Computed values

When SbGa3N2P2 [No. 156] (keeping the SbAl3N2P2 lattice) is calculated with r2SCAN+D4, the density of states within about 0.2 eV of the Fermi energy is 0.180 states/eV per atom.
When Mg3Y4Co2 [No. 10] (uniaxial [100] strain of +1.5%, laterally clamped) is calculated with PBEsol, the density of states within about 0.2 eV of the Fermi energy is 0.889 states/eV per atom, the energy difference ΔE with respect to the unstrained lattice is 0.905 meV atom⁻¹ and the σ (uniaxial, tension positive) is 0.879 GPa.
We ran SOGGA on NbSn2S6 [No. 12] (-3% axial strain in the [001] direction) and found that its density of states within about 0.2 eV of the Fermi energy is 0.232 states/eV per atom.
When Fe4CoPd2Ni [No. 139] (+1.2% isotropic strain within the (001) plane) is calculated with r2SCAN, the density of states within about 0.2 eV of the Fermi energy is 0.828 states/eV per atom, the electron spin polarization in an energy window around EF is -70.68 %, the largest on-site spin moment is 3.172 μB, the orbital contribution to the magnetic moment of the most magnetic element is 0.061 μB, the energy difference ΔE with respect to the unstrained lattice is 1.337 meV atom⁻¹ and the mean in-plane normal stress in the tension-positive convention is 1.467 GPa.
We ran r2SCAN on VRu7 [No. 225] (remark: doubtful) and found that its density of states within about 0.2 eV of the Fermi energy is 0.955 states/eV per atom.
When ThCu2Sb2 [No. 164] is calculated with HSE06, the density of states within about 0.2 eV of the Fermi energy is 0.081 states/eV per atom.
We ran MS-B86bl on VTe3 [No. 63] (under 1 GPa) and found that its density of states within about 0.2 eV of the Fermi energy is 0.473 states/eV per atom.
We ran r2SCAN on Ir7RhNi2 [No. 156] and found that its density of states within about 0.2 eV of the Fermi energy is 1.308 states/eV per atom.
When TaWMo2C4 [No. 156] is calculated with LAK, the density of states within about 0.2 eV of the Fermi energy is 0.317 states/eV per atom.
We ran PBEsol on Al2Ga2N3As [No. 156] and found that its density of states within about 0.2 eV of the Fermi energy is 0.160 states/eV per atom.
When MoCo4Ga3 [No. 139] is calculated with PBEsol, the density of states within about 0.2 eV of the Fermi energy is 0.477 states/eV per atom, the electron spin polarization in an energy window around EF is 39.86 %, the largest on-site spin moment is 0.759 μB, the magneto-crystalline anisotropy energy per atom (positive values indicate an easy axis) is 0.025 meV atom⁻¹, the magnetocrystalline anisotropy energy density (positive for an easy axis) is 0.329 MJ/m³ and the orbital contribution to the magnetic moment of the most magnetic element is 0.023 μB.
When SrMgSi4 [No. 191] is calculated with r2SCAN, the density of states within about 0.2 eV of the Fermi energy is 0.437 states/eV per atom.
We ran PBEsol on Pd7Au [No. 225] and found that its density of states within about 0.2 eV of the Fermi energy is 1.869 states/eV per atom, its VRH shear modulus G is 48.63 GPa, its Young's modulus E in the Hill approximation is 134.9 GPa, its second-order elastic constant C11 is 230.4 GPa, its second-order elastic constant C12 is 183.4 GPa and its second-order elastic constant C44 is 78.80 GPa.
When LiGe2 [No. 166] (+1% axial strain in the [0001] direction) is calculated with r2SCAN, the density of states within about 0.2 eV of the Fermi energy is 0.331 states/eV per atom, the mean Fermi speed is 6.996 10⁵ m/s, the energy difference ΔE with respect to the unstrained lattice is 0.226 meV atom⁻¹ and the σ (uniaxial, tension positive) is 0.513 GPa.
When Fe5CoNi2 [No. 139] (+2% biaxial strain in (001), no Poisson relaxation) is calculated with PBEsol, the density of states within about 0.2 eV of the Fermi energy is 0.861 states/eV per atom, the electron spin polarization in an energy window around EF is -46.32 %, the largest on-site spin moment is 2.614 μB and the mean in-plane normal stress in the tension-positive convention is 7.981 GPa.
We ran PBEsol on NpCuPO [No. 129] and found that its density of states within about 0.2 eV of the Fermi energy is 1.369 states/eV per atom, its electron spin polarization in an energy window around EF is 95.02 % and its largest on-site spin moment is 2.684 μB.
When MoFeCoGe [No. 216] is calculated with r2SCAN, the density of states within about 0.2 eV of the Fermi energy is 0.612 states/eV per atom, the mean Fermi speed is 2.919 10⁵ m/s, the electron spin polarization in an energy window around EF is 88.39 %, the VRH shear modulus G is 75.78 GPa, the Young's modulus E in the Hill approximation is 204.8 GPa and the second-order elastic constant C11 is 287.3 GPa.
When PbCdSSe [P2/m] is calculated with PBEsol, the density of states within about 0.2 eV of the Fermi energy is 0.155 states/eV per atom.
We ran HSE06 on CdGa3 [No. 65] and found that its density of states within about 0.2 eV of the Fermi energy is 0.270 states/eV per atom.
We ran r2SCAN on Ni3Ge4 [No. 166] (keeping the Ir3Ge4 lattice) and found that its density of states within about 0.2 eV of the Fermi energy is 0.498 states/eV per atom.
We ran r2SCAN on LuC2 [No. 15] (keeping the GdC2 lattice) and found that its density of states within about 0.2 eV of the Fermi energy is 0.278 states/eV per atom.
When Mg3Y4Ag [No. 123] (-1.5% isotropic strain within the (110) plane) is calculated with MS-B86bl, the density of states within about 0.2 eV of the Fermi energy is 0.981 states/eV per atom.
When CoNiAuAgSn4 [No. 8] is calculated with r2SCAN, the density of states within about 0.2 eV of the Fermi energy is 0.521 states/eV per atom.
When TaSe2 [No. 166] is calculated with optB88-vdW, the density of states within about 0.2 eV of the Fermi energy is 0.568 states/eV per atom and the mean Fermi speed is 4.726 10⁵ m/s.
When NbPtS2Se2 [No. 6] (under 3 GPa) is calculated with r2SCAN+D3(BJ), the density of states within about 0.2 eV of the Fermi energy is 0.459 states/eV per atom.
We ran r2SCAN on rock-salt InP (-1.5% isotropic strain within the (001) plane) and found that its density of states within about 0.2 eV of the Fermi energy is 0.491 states/eV per atom, its mean Fermi speed is 7.000 10⁵ m/s, its energy difference ΔE with respect to the unstrained lattice is 5.775 meV atom⁻¹ and its mean in-plane normal stress in the tension-positive convention is -3.042 GPa.
We ran TM on In3Te4 [No. 166] (uniaxial [0001] strain of +3%, laterally clamped) and found that its density of states within about 0.2 eV of the Fermi energy is 0.206 states/eV per atom.
We ran r2SCAN on Hf2CN [No. 12] (under 4.5 GPa) and found that its density of states within about 0.2 eV of the Fermi energy is 0.209 states/eV per atom.
When Ta4Mo [No. 166] is calculated with WC, the density of states within about 0.2 eV of the Fermi energy is 1.057 states/eV per atom.
We ran PBEsol+SOC on L12 Fe3Pt (parallel magnetic moments) and found that its density of states within about 0.2 eV of the Fermi energy is 1.156 states/eV per atom, its largest on-site spin moment is 2.558 μB and its maximum absolute m_orb over all atomic sites is 0.081 μB. Experimentally, Fe3Pt (ordered fcc, Pm-3m) has an ordered moment of 2.7 μB (for Fe).
When Al2Zr2Se3S3 [No. 6] (keeping the Sc2Zr2Se3S3 lattice) is calculated with r2SCAN, the density of states within about 0.2 eV of the Fermi energy is 0.344 states/eV per atom, the VRH shear modulus G is 27.26 GPa, the Young's modulus E in the Hill approximation is 64.49 GPa, the VRH Poisson's ratio is 0.183, the longitudinal sound speed in the polycrystalline material is 4.147 km s⁻¹ and the polycrystalline transverse sound velocity is 2.584 km s⁻¹.
We ran PBEsol on Ca2Au2Cu3 [No. 12] (-1.2% axial strain in the [001] direction) and found that its density of states within about 0.2 eV of the Fermi energy is 0.320 states/eV per atom, its energy difference ΔE with respect to the unstrained lattice is 0.620 meV atom⁻¹ and its σ (uniaxial, tension positive) is -0.833 GPa.